Simulation summary

With r²SCAN+rVV10, we obtain for C₃₀H₃₀O₆S₂ in C2 an average Bader volume of C of 10.1 Å3, an average Bader volume of H of 6.6 Å3, an average Bader volume of O of 15.4 Å3 and an average Bader volume of S of 15.2 Å3.
With r²SCAN+rVV10, we obtain for SnCd₃Rb₄Cl₁₂ in Im3̄m an average Bader volume of Rb of 30.8 Å3, an average Bader volume of Cd of 15.4 Å3, an average Bader volume of Sn of 19.3 Å3 and an average Bader volume of Cl of 32.7 Å3.
Calculations on CeNa₂Cl₅ in Cmcm with r²SCAN+U yield an average Bader volume of Na of 9.8 Å3, an average Bader volume of Ce of 20.7 Å3 and an average Bader volume of Cl of 36.9 Å3.
Calculations on Chevrel-phase Mo₆KS₈ with r²SCAN yield an average Bader volume of K of 19.3 Å3, an average Bader volume of Mo of 13.4 Å3 and an average Bader volume of S of 24.5 Å3.
With r²SCAN+rVV10, we obtain for In₂Sb₃ in R3̄m an average Bader volume of In of 24.2 Å3 and an average Bader volume of Sb of 31.7 Å3.
With r²SCAN, we obtain for SnNi₄Sr₂As₃ in P4̄m2 an average Bader volume of Sr of 17.3 Å3, an average Bader volume of Ni of 14.7 Å3, an average Bader volume of Sn of 21.0 Å3 and an average Bader volume of As of 21.7 Å3.
Calculations on ZnCu₃Zr₄ in P4/mmm with r²SCAN yield an average Bader volume of Zr of 16.1 Å3, an average Bader volume of Cu of 19.1 Å3 and an average Bader volume of Zn of 19.8 Å3.
Calculations on Na3Ca2PaTe6 in C2/m with r²SCAN+rVV10 yield an average Bader volume of Na of 10.2 Å3, an average Bader volume of Ca of 14.7 Å3, an average Bader volume of Pa of 22.1 Å3 and an average Bader volume of Te of 49.9 Å3.
With r²SCAN, we obtain for PdMoTi₄ in P4/mmm an average Bader volume of Ti of 12.9 Å3, an average Bader volume of Mo of 22.0 Å3 and an average Bader volume of Pd of 22.4 Å3.
Calculations on Ni₄LaSi in Cmmm with r²SCAN yield an average Bader volume of La of 19.0 Å3, an average Bader volume of Ni of 13.0 Å3 and an average Bader volume of Si of 13.8 Å3.
With r²SCAN+U, we obtain for MgFe₄P₄O₁₆ in P1̄ an average Bader volume of Mg of 4.7 Å3, an average Bader volume of Fe of 11.5 Å3, an average Bader volume of P of 2.8 Å3 and an average Bader volume of O of 17.4 Å3.
With r²SCAN, we obtain for AlRu₆Nb₅ in Immm an average Bader volume of Nb of 13.1 Å3, an average Bader volume of Ru of 18.8 Å3 and an average Bader volume of Al of 6.0 Å3.
With r²SCAN, we obtain for In₂MgGeO₆ in R3 an average Bader volume of Mg of 4.7 Å3, an average Bader volume of In of 11.9 Å3, an average Bader volume of Ge of 6.2 Å3 and an average Bader volume of O of 12.6 Å3.
With r²SCAN+rVV10, we obtain for Ti₂SbS₆ in C2/m an average Bader volume of Ti of 8.9 Å3, an average Bader volume of Sb of 15.6 Å3 and an average Bader volume of S of 26.3 Å3.
Calculations on Mo₂SmCsO₈ in P3̄m1 with r²SCAN yield an average Bader volume of Cs of 36.9 Å3, an average Bader volume of Sm of 16.1 Å3, an average Bader volume of Mo of 11.7 Å3 and an average Bader volume of O of 20.2 Å3.
Calculations on LaYMn4Si4 in P4/mmm with r²SCAN yield an average Bader volume of La of 21.1 Å3, an average Bader volume of Y of 15.6 Å3, an average Bader volume of Mn of 14.0 Å3 and an average Bader volume of Si of 21.0 Å3.
With r²SCAN+rVV10, we obtain for CsGeTaSe₅ in P1̄ an average Bader volume of Cs of 37.2 Å3, an average Bader volume of Ge of 15.1 Å3, an average Bader volume of Ta of 13.6 Å3 and an average Bader volume of Se of 33.1 Å3.
With r²SCAN, we obtain for HfPN₃ in C2/c an average Bader volume of Hf of 10.4 Å3, an average Bader volume of P of 3.5 Å3 and an average Bader volume of N of 13.4 Å3.
Calculations on VMg₂K₃F₉ in P3̄m1 with r²SCAN+U yield an average Bader volume of K of 17.4 Å3, an average Bader volume of Mg of 4.4 Å3, an average Bader volume of V of 9.9 Å3 and an average Bader volume of F of 13.9 Å3.
With r²SCAN, we obtain for BiPd₈Sr₃ in R3m an average Bader volume of Sr of 17.4 Å3, an average Bader volume of Pd of 20.3 Å3 and an average Bader volume of Bi of 25.6 Å3.
Calculations on IrNi₂MgO₆ in R3 with r²SCAN+U yield an average Bader volume of Mg of 4.6 Å3, an average Bader volume of Ni of 8.6 Å3, an average Bader volume of Ir of 10.7 Å3 and an average Bader volume of O of 11.6 Å3.
With r²SCAN, we obtain for Sc3Cu6Ga5 in Immm an average Bader volume of Sc of 11.5 Å3, an average Bader volume of Cu of 15.0 Å3 and an average Bader volume of Ga of 17.4 Å3.
Calculations on Ni6OF11 in Cm with r²SCAN+U yield an average Bader volume of Ni of 8.7 Å3, an average Bader volume of O of 12.5 Å3 and an average Bader volume of F of 12.3 Å3.
Calculations on Eu3SbO7 in Cmcm with r²SCAN yield an average Bader volume of Eu of 15.1 Å3, an average Bader volume of Sb of 9.1 Å3 and an average Bader volume of O of 14.0 Å3.
Calculations on Bi12GeO20 in I23 with r²SCAN yield an average Bader volume of Bi of 19.8 Å3, an average Bader volume of Ge of 7.8 Å3 and an average Bader volume of O of 14.2 Å3.
With r²SCAN+rVV10, we obtain for C₂₀H₁₈FeO in P2₁ an average Bader volume of Fe of 10.2 Å3, an average Bader volume of H of 6.3 Å3, an average Bader volume of C of 10.9 Å3 and an average Bader volume of O of 13.0 Å3.
With r²SCAN+rVV10, we obtain for Ag₂SbTeSe₂ in Cmc2₁ an average Bader volume of Ag of 24.0 Å3, an average Bader volume of Sb of 29.1 Å3, an average Bader volume of Te of 39.9 Å3 and an average Bader volume of Se of 30.8 Å3.
With r²SCAN, we obtain for Mn₂Ca₃N₄ in Pnna an average Bader volume of Ca of 12.7 Å3, an average Bader volume of Mn of 10.7 Å3 and an average Bader volume of N of 15.8 Å3.
Calculations on Au₄Pd₁₅Mn in P4/mmm with r²SCAN yield an average Bader volume of Mn of 10.8 Å3, an average Bader volume of Pd of 15.3 Å3 and an average Bader volume of Au of 17.2 Å3.
With r²SCAN, we obtain for BiCu₆Y₁₂ in Im3̄ an average Bader volume of Y of 21.6 Å3, an average Bader volume of Cu of 28.4 Å3 and an average Bader volume of Bi of 50.1 Å3.
Calculations on FeYC₂ in Amm2 with r²SCAN yield an average Bader volume of Y of 13.8 Å3, an average Bader volume of Fe of 12.7 Å3 and an average Bader volume of C of 11.6 Å3.
With r²SCAN+rVV10, we obtain for ZnTe an average Bader volume of Zn of 16.9 Å3 and an average Bader volume of Te of 39.4 Å3.